PBEsol + Landauer transport gives P solute at the (10-13)[1-210] STGB in hcp Ru (substitutional at Ru site, 4.5 solute atoms/nm²) (remark: the same calculation in r2SCAN missed its lab check on pure metals' clean boundaries; may not be converged) a solute contribution to the specific grain boundary resistance of 0.323 fΩ m², an AR of 0.643 fΩ m², an electron reflection coefficient R (mean) of 52.9 % and a Landauer G/A of 0.8226 ×10¹⁵ S/m².
r2SCAN-D4//PBE0-D3(BJ) gives the gas-phase reaction [Mg(OEt)2]2 → 2 Mg(OEt)2 (remark: not checked against measurements) a 298 K dissociation enthalpy of 287.1 kJ/mol.
DFT (r2SCAN) gives a Zn atom (bonded to 4 O; 3.78 Å from the defect) at interstitial H (charge +1; as a hydroxyl; nearest metals Ga at 2.4 Å, Zn at 2.4 Å, Zn at 2.6 Å, Ga at 3.2 Å and Zn at 3.4 Å) in a-In–Ga–Zn–O with cation ratio In:Ga:Zn = 1:3:6 (remark: such values missed their lab check; a learned potential made the glass) a ⁶⁷Zn NQCC (C_Q) of 22.6 MHz and an EFG tensor asymmetry of 0.59.
HSE06+rVV10 on r2SCAN+rVV10 geometries predicts that Ru (single atom) / free-standing pristine 1L InSe (remark: the same calculation in r2SCAN+rVV10 missed its lab check; may not be converged) has an energy of the transition state for crossing the sheet, with the free atom as zero of -1.44 eV.
ωB97M-V//ωB97X-D3(BJ) predicts that the gas-phase dissociative electron attachment e⁻ + InMe2(NC4H8) → InMe2⁻ + NC4H8 (ligand: pyrrolidino) (remark: not checked against measurements) has a thermochemical threshold E_th(0 K) of 1.42 eV.
ωB97M-V//r2SCAN+rVV10 with a CCSD(T) cluster correction predicts that the reaction N-H* + SiMe3(NC4H8) → N-SiMe3* + pyrrolidine (first ligand exchange) on β-Si3N4(0001) bearing 6.0 NH2 groups and 6.0 NH groups per nm² (1.50 nm² surface cell) (remark: r2SCAN+rVV10 missed its lab check on barriers) has an energy barrier measured from the adsorbed state of 1.69 eV, a transition-state energy relative to the separated reactants of 1.00 eV, a reverse barrier from the adsorbed products of 1.78 eV and an overall energy barrier including desorption (largest rise from any state to a later one) of 1.69 eV.
r2SCAN+rVV10 predicts that the etch step (*Si)GeH3 → *SiH + GeH2(g) (GeH2 leaving; once the site has reacted with 2 H2) on (2×1) Si0.5Ge0.5(100) with one hydrogen atom chemisorbed on each atom of the surface dimers (Ge–H = 1.53/1.53/1.54 Å and Ge–Si = 2.39 Å at the reacting Ge before scission of its 1.53 and 2.39 Å bonds, 1.22 nm² supercell) (remark: this method missed its lab check on desorption; may include the relief of strain in an etched pit; one random arrangement of the alloy) has an energy change on reaction to the separated products of 2.08 eV.
r2SCAN+rVV10 gives one CH4 molecule in low-density amorphous SiO2 (bottleneck geometry for a single cell: centre to nearest atom of the empty glass 2.79 Å, ring composition 10 Si and 10 O, shortest guest–glass separation H···O 2.42 Å) (remark: the glass is a bond-switching model) a length of the diffusive jump over the energy barrier of 5.4 angstrom, a largest shift in position of a glass atom from before to after the hop of 0.1 angstrom, a migration energy E_m for that individual jump from its shallower side, computed with coarser settings of 0.25 eV and an energy barrier for that single jump from its lower-energy side at coarser settings of 0.28 eV.
ωB97X-D3(BJ) gives the gas-phase protolysis WH2Cp2 + N2H4 → WH2(NH2NH)Cp + CpH a r(W–N) for the bond formed in the first product of 1.94 angstrom, a Mayer bond order (MBO) of the newly formed W–N bond in the first product of 1.45, a Hirshfeld charge of W in the first product of 0.23 e, a d(H–C) of the new bond in the second product of 1.11 angstrom and a MBO(H–C) for the new bond in the second product of 0.92.
DFT (r2SCAN) predicts that substitutional Mn on Cu sites at the (101)[010] symmetric tilt grain boundary of θ-phase CuAl2 (substituting for Cu in the grain-boundary plane, one solute per 0.92 nm² of GB area) (remark: not checked against measurements; a lower structure of the clean boundary exists) has a segregation energy relative to a substitutional site in bulk CuAl2 (negative = favorable segregation) of 0.05 eV.
PBE0-D3(BJ)//ωB97X-D3(BJ) gives the RhCl(CO)2···H2O2 precursor complex on the gas-phase protolysis pathway to Rh(OOH)(CO)2 + HCl (multiplicity: singlet) (remark: not checked against measurements) a ΔH(298 K) relative to separated reactants of -102.6 kJ/mol.
HISS gives an O vacancy with added F near the interface of amorphous SiO2 on amorphous InGaZnO4 (model 2) (5.7 Å into the amorphous SiO2 from interface 1) (remark: one site in one model; not checked against measurements) a binding energy with respect to atomic F (positive = exothermic binding), q = +1 → +1 of 7.19 eV, a binding energy with respect to atomic F (positive = exothermic binding), q = 0 → 0 of 3.75 eV, a F binding energy with E_F at the valence band edge of a-InGaZnO4 (free-atom reference, positive = bound) of 3.83 eV, an E_b(F) at E_F = midgap of a-InGaZnO4 (vs. free F atom, E_b > 0 means bound) of 5.61 eV and an E_b(F) at E_F = E_C of a-InGaZnO4 (vs. free F atom, E_b > 0 means bound) of 4.49 eV.
a mean-field microkinetic model on r2SCAN+rVV10//rev-vdW-DF2 (worse than guessing on published processes) predicts that thermal ALD of TiAl on Al-terminated γ-TiAl(110) from TiCpCl3, then AlH(CH3)2 (doses: 10 Pa for 2 s then 100 Pa for 10 s, with 5 s purges) (remark: this model missed its lab check; the model has no sink for the precursor's carbon, so any that stays limits growth; the slab's lower magnetic state isn't used; the cycles deposit an excess of the co-reactant's metal, with solid Al4C3 favoured; the co-reactant alone keeps depositing its own metal) has a net growth per cycle (GPC) of Al at 300 °C of 5.8 atoms/nm², a net growth per cycle (GPC) of Ti at 300 °C of 0.00 atoms/nm², a net growth per cycle (GPC) of Al at 400 °C of 590 atoms/nm² and a net growth per cycle (GPC) of Ti at 400 °C of 0.00 atoms/nm².
r2SCAN-D4//ωB97X-D3(BJ) gives the gas-phase ion-pair formation e⁻ + GaMe2(SiH3) → GaMe2⁺ + SiH3⁻ + e⁻ (remark: not checked against measurements) a thermochemical threshold E_th(0 K) of 7.51 eV.
B2GP-PLYP-D3(BJ)//ωB97X-D3(BJ) gives gaseous RhCp(CO) (name: carbonyl(cyclopentadienyl)rhodium) (remark: not checked against measurements) a vertical detachment energy (VDE) of the anion of 2.17 eV.
HSE06-D3(BJ)//r2SCAN+rVV10 predicts that the reaction [C4H10O3P]* + Mo(PhEt)2 → [C4H10O3P]Mo(PhEt)* + PhEt (Mo(PhEt)2 = bis(ethylbenzene)molybdenum) at a full inhibitor layer of butylphosphonic acid (bound by BuPO3H2 + OH* → PC4H10O3* + H2O; 5.4 per nm²) on amorphous Al2O3 with 7.2 OH per nm² (1.11 nm² cell) (remark: not checked against measurements; from a constrained structure, not a true saddle; one patch of a glass that a learned potential made; the constraint may raise the top; the reference layer relaxed to a lower form; the slab has a lower form) has a transition-state energy relative to the separated reactants of 3.29 eV.
PBE0-D3(BJ)/SMD//B3LYP-D4 predicts that the aqueous cleavage of the Si-Si bond of SiH(OSiH3)2-SiH3 (a cluster model of silicon's native oxide) by HF (3 additional explicit water molecules, 1 M etchant, associative mechanism) (remark: this method missed its lab check) has a Gibbs free energy barrier at 25 °C (largest rise from the reactants or any preceding minimum) of 90.9 kJ/mol and a log10 of the per-bond transition state theory rate in s⁻¹ at 25 °C in 1 M etchant of -3.1.
r2SCAN with spin–orbit coupling + Boltzmann transport with a constant mean free path predicts that Ag5Pb2O6 in P-31m (at the r2SCAN equilibrium geometry) (remark: the same calculation in r2SCAN missed its lab check) has an ordinary R_H at 295 K (H ∥ a, low-field limit, negative if electron-like) of -7.12 ×10⁻¹⁰ m³/C, a weak-field ordinary Hall constant at 295 K for a c-axis field (positive if hole-like) of -12.8 ×10⁻¹⁰ m³/C and a 295 K ordinary Hall coeff. (low field, avg. over directions, − for electrons, + for holes) of -9.00 ×10⁻¹⁰ m³/C.
DFT (PBEsol) gives W3/W(110) (lowest-lying isomer found, unreacted with the support) (remark: the same calculation in r2SCAN+rVV10 missed its lab check) an E_b/n relative to isolated adatoms (positive = attractive) of 0.30 eV, a ΔE for detaching one adatom to infinite separation on the surface of 0.54 eV, an energy per atom above the bulk-metal reference of 1.22 eV and a per-atom atomisation energy of the adsorbed cluster into gas-phase atoms, leaving the clean slab of 7.92 eV.
harmonic transition-state theory on RPBE//rev-vdW-DF2 predicts that CH2CCH2(ads) → CH2CCH(ads) + H(ads) on the Mo(111) surface has a log10(k_1/s⁻¹), forward step, T = 200 °C of 8.8, a log10(k_1/s⁻¹), forward step, T = 300 °C of 9.5, a log10(k_1/s⁻¹), forward step, T = 400 °C of 10.0, a log₁₀(k_−1/s⁻¹), reverse step, per site with θ = 1 for each reacting adsorbate, T = 300 °C of 3.4 and a log10 of the reaction probability per gas-surface collision at 300 °C of 0.0.
PBE0-D3(BJ)//ωB97X-D3(BJ) gives the reactant complex of the gas-phase abstraction MoF6 + SiCl3 → MoF5 + SiCl3F (doublet) (remark: not checked against measurements) a ΔH(298 K) relative to separated reactants of -6.5 kJ/mol.
HSE06 on r2SCAN geometries gives an In atom (bonded to 5 O at 2.06 to 2.29 Å) in amorphous In-Ga mixed oxide with a molar In-to-Ga ratio of 1:1 (pristine, quenched model 4) (remark: such values missed their lab check, which had only other elements; a learned potential made the glass) a ¹¹⁵In NMR quadrupolar coupling parameter C_Q of -256 MHz.
r2SCAN+rVV10 gives a (001)-oriented ferroelectric BaTiO3 film (P4mm) sandwiched between short-circuited rhodium-terminated RhAl(001) electrodes (16 cation planes thick, ending in TiO2 below and BaO above, CsCl-type RhAl strained to fit the film, abrupt single-domain model, polarized toward the top interface) (remark: the same calculation in HSE06 missed its lab check; the electrode is strained by up to 5.7%) an electron injection barrier at the electrode from which the polarization points away of 0.32 eV, a Φ_n (P pointing toward the interface) of 0.47 eV, a p-type Schottky barrier with polarisation pointing away from the interface of 1.91 eV and a hole barrier height for polarization directed toward the interface of 1.76 eV.
r2SCAN with spin–orbit coupling predicts that CaCd2 in Imma (r2SCAN-relaxed structure, a < b < c) has a Sharvin conductance per unit area through the (111) plane of 0.489 ×10¹⁵ S/m².
RPBE//r2SCAN+rVV10 predicts that the etch step (*Ge)2GeCl2 + Cl2(g) → (*Ge)GeCl3 + *GeCl (Cl2 breaking the Ge-Ge back bond; once the site has reacted with 1 Cl2) on Ge(100)-(2×1), with one Cl on each dimer atom (1.28 nm² cell) (remark: r2SCAN+rVV10 missed its lab check on barriers; a lower path may exist; includes the strain of a crowded layer) has an energy barrier from the adsorbed state of 0.83 eV, a transition-state energy relative to the separated reactants of 0.99 eV, a reverse activation barrier, E_a,rev of 2.12 eV and a largest cumulative energy rise between any state and a later one on the reaction pathway of 0.99 eV.
scalar-relativistic r2SCAN predicts that an isolated pair of neutral O and Na atoms (lowest electronic state found, relative to the separate atoms) (remark: not checked against measurements) has an interaction energy at a separation of 0.3 Å of 945.5 eV, an interaction energy at a separation of 0.35 Å of 656.2 eV, an interaction energy at a separation of 0.4 Å of 462.5 eV, an interaction energy at a separation of 0.45 Å of 330.5 eV, an interaction energy at a separation of 0.5 Å of 239.4 eV and an interaction energy at a separation of 0.6 Å of 131.1 eV.
transition-state theory on rev-vdW-DF2//r2SCAN+rVV10 (no better than guessing on published processes) gives the initial uptake of (diisopropylamino)silane after the inhibitor aniline (100 Pa; a layer with a one-molecule gap in each cell wherever it stays) on Cu(111) (bare) versus SiOCH, represented by methylated amorphous SiO2 with 2.8 Si–CH3 and 1.4 OH per nm² (partial pressure of the precursor: 10 Pa) (remark: this method missed its lab check on sticking probabilities; first steps on ideal surfaces, not a film's selectivity; one patch of a glass that a learned potential made; the slab may have a lower form; this approach missed its lab check on selectivity; uptake on Cu(111) is rough; uptake on SiOCH is rough) a log10 of the uptake selectivity for Cu(111) over SiOCH (ratio of rates) at 150 °C of 3.7, a log10 of the uptake selectivity for Cu(111) over SiOCH (ratio of rates) at 250 °C of 4.3 and a log10 of the uptake selectivity for Cu(111) over SiOCH (ratio of rates) at 350 °C of 4.7.
ωB97X-D3(BJ) predicts that the gas-phase reaction WF6 + C6H5OH → W(OC6H5)F5 + HF (second reactant: a molecular model of a phenolic hydroxyl; surface modeled: an oxidised carbon mask, or a resist) has a r(W–O) for the bond formed in the first product of 1.82 angstrom, a Mayer bond order (MBO) of the newly formed W–O bond in the first product of 1.26, a Hirshfeld charge of W in the first product of 0.94 e, a d(H–F) of the new bond in the second product of 0.93 angstrom and a MBO(H–F) for the new bond in the second product of 0.97.
hybrid DFT (HSE06) predicts that a Zn atom (bonded to 4 O at 1.96 to 2.09 Å; 6.6 Å into the amorphous InGaZn4O7 from the interface) in a stack of a-Al2O3/a-InGaZn4O7 stack (remark: one small model of the interface) has a q_IAO(Zn) in the ground state of 1.46 e.
HSE06 on r2SCAN+rVV10 geometries gives a T-phase (P42/nmc) Hf0.5Zr0.5O2 (001) film with 6 layers of metal ions and vacuum on both sides (-1.5% equibiaxial strain, adsorbate-free, plane-by-plane Hf/Zr alternation, hkl relative to a 3.6 × 3.6 × 5.2 Å cell) (remark: this method missed its lab check; the k-mesh can miss a band edge) a depth of the bulk valence band maximum below the average of the two surface vacuum levels of 8.96 eV.
HSE06 on r2SCAN geometries predicts that an O atom (bonded to 4 In; 2.67 Å from the defect) at an O vacancy (charge 0; the missing O was bonded to 3 In; nearest metals In at 1.7 Å, In at 1.8 Å, In at 2.8 Å, In at 3.3 Å and In at 3.7 Å) in amorphous In-Zn oxide (In:Zn = 2:1) (remark: such values missed their lab check; a learned potential made the glass; the sign means little, as η is near 1) has a ¹⁷O quadrupolar coupling constant C_Q of 1.65 MHz.
DFT (r2SCAN) predicts that a Ga atom (neighbours O at 1.83, 1.87 and 1.90 Å; H at 1.55 Å; nearest metal Ga at 3.16 Å; 1.55 Å from the defect) at an O vacancy holding two H (charge 0; as two H on metals; the missing O was bonded to 1 In, 2 Ga and 1 Zn; nearest metals Ga at 1.8 Å, Ga at 2.1 Å, In at 2.1 Å, Zn at 2.6 Å and Zn at 3.6 Å) in a-In–Ga–Zn–O with cation ratio In:Ga:Zn = 1:2:1 (remark: not checked against measurements; a learned potential made the glass; with the core hole its sign may differ) has an initial-state Ga 1s binding energy relative to the average for gallium in the defect-free film of -0.26 eV and an initial-state Ga 1s core-level binding energy shift relative to the same atom in the defect-free structure of -0.16 eV.